Q: What does PBE give for the point defect Cd_Zn (next to 3 Au) in AgAuMg2Zn2 (P-6m2) (1 out of 12)?
A: The density of states within about 0.4 eV of the Fermi level is 0.262 states/eV per atom.

Q: What does TPSS give for the point defect In_V in CsCl-type MnV (1 out of 16)?
A: The density of states within about 0.4 eV of the Fermi level is 0.519 states/eV per atom.

Q: What does r2SCAN give for the point defect Ge_Bi in BiLi (P4/mmm) (1 out of 16)?
A: The density of states within about 0.4 eV of the Fermi level is 0.337 states/eV per atom.

Task: estimate the LDA result for AgCuIn4 (I422).
Answer: density of states within about 0.4 eV of the Fermi level 0.397 states/eV per atom

Task: estimate the PBEsol result for the point defect P_C in CNTaTi (R3m) (1 out of 7).
Answer: density of states within about 0.4 eV of the Fermi level 0.363 states/eV per atom

Q: What does PBEsol give for 6R-CaSi2 (R-3m)?
A: The density of states within about 0.4 eV of the Fermi level is 0.191 states/eV per atom.

Task: estimate the PBE+D3(BJ) result for the point defect V_Te⁰ in SSe2Sn2Te (P3m1) (supercell size: 24 atoms).
Answer: density of states within about 0.4 eV of the Fermi level 0.307 states/eV per atom

Task: estimate the PBE result for Al5CuMoW (P4/mmm).
Answer: density of states within about 0.4 eV of the Fermi level 0.186 states/eV per atom